- Ni2Si (Pnma), Bi migration by the vacancy mechanism, starting from Bi on Ni's site and a vacancy of Ni, whose lowest pair has Bi moved to Si's site, axes b < a < c: RPBE on r2SCAN geometries (remark: not checked against measurements; an upper bound; activation energies built on it missed their lab check) migration energy along [010] 1.76 eV, upper bound on the 3D migration barrier 1.86 eV, highest transition-state energy among the impurity hops, referenced to the ground-state impurity–vacancy complex 0.94 eV
- aqueous conversion of [Ca(C3H3O4)(H2O)6]⁺ (dodecahedral, singlet, ligand bound by 2 carboxyl O, protonated at carboxyl O) to [Ca(C3H3O4)(H2O)5]⁺ (pentagonal bipyramidal, singlet, ligand bound by 2 carboxyl O, protonated at carboxyl O), balanced by liquid water; ligand, in any protonation state: malonate: LC-ωPBE-D3(BJ)/SMD//B3LYP-D4 with no outer waters (remark: not checked against measurements) change in standard Gibbs free energy at 25 °C 6.6 kJ/mol
- homogeneous gas-phase protolytic reaction between SiH$_{2}$(OCH$_{3}$)$_{2}$ and H$_{2}$ producing SiH$_{3}$OCH$_{3}$ and CH$_{3}$OH: PW6B95-D3(BJ)//ωB97X-D3(BJ) enthalpy of reaction at 298 K 104.3 kJ/mol
- gas-phase protolysis ScCp2Cl + N2H4 → Sc(NH2NH)CpCl + CpH: ωB97X-D3(BJ) activation entropy at 298 K and 1 bar relative to the separated reactants on the singlet surface -181.7 J/(mol K), ZPE(TS) − ΣZPE(isolated reactants) for the singlet path -12.8 kJ/mol
- NbSi$_{2}$ (P6$_{2}$22, hexagonal), isolated [10$\bar{1}$0] nanowire with a diameter of 0.82 nm, made, wire stoichiometry Nb$_{10}$Si$_{20}$, 30 atoms in the 1D unit cell: r2SCAN (remark: this method missed its lab check on elements' work functions; magnetic here, unlike the bulk, perhaps spuriously) work function Φ 4.17 eV
- a single Mn adatom at a B step (with a triangular microfacet) of Pt(111): transition-state theory on r2SCAN+rVV10 with PBEsol's prefactor (remark: this method missed its lab check on barriers; the slab's magnetism may be an artefact) Γ$_{hop}$ per path on the terrace at 25 °C 3.7e+09 s⁻¹, Γ$_{hop}$ per path on the terrace at 100 °C 1.4e+10 s⁻¹, Γ$_{hop}$ per path on the terrace at 250 °C 6.1e+10 s⁻¹
- amorphous GaZnO_x (Ga/Zn = 1/1), O atom (neighbours Ga at 1.83 Å (which has 4 O), Ga at 1.83 Å (4 O), Zn at 1.99 Å (4 O)), undefected host, quenched structure no. 4, broadening width 1 eV, energies corrected to reproduce the experimental peak in ZnO: r2SCAN with half a core hole (remark: such values missed their lab check; a learned potential made the glass) O K-edge onset energy (σ = 0.25 Mb) 532.69 eV, O K-edge XAS intensity-weighted average energy (IWAE, 528–548 eV) 539.40 eV, oxygen K-edge absorption peak energy (1st of 2 peaks) 537.3 eV, position of the 2nd of 2 oxygen K-edge absorption peaks 539.1 eV
- monoclinic HfO2 (P21/c), Sr on Hf's site next to interstitial Li, net spin 1 μB at charge 0 and 0 μB at charge -1, in a metastable form at charge -1: HISS (remark: one charge is never the lowest (negative U); the host also self-traps holes; such barriers missed their lab check, and real ones can be far lower) classical activation energy for hole capture at charge -1, from the CC diagram 0.00 eV, Marcus-theory energy barrier to hole capture, initial charge -1 0.01 eV